According to ωB97M-V/SMD//B3LYP-D4, the third intermediate in the aqueous cleavage of the Zr-N bond of Zr(OH)3-NHZr(OH)3 (a cluster model of the oxidised surface of a nitride of Zr) by H2O2 (keeping its O-O bond) (3 further explicit waters, etchant at 1 mol/L, a path on which the metal first binds the new group; at this point: with the bond whole and a new group other than water on the metal) has a Zr(central)–N(leaving) Wiberg index of 0.35, an IAO partial charge of the central Zr of 1.64 e and a partial charge on the leaving nitrogen from intrinsic atomic orbital analysis of -0.97 e.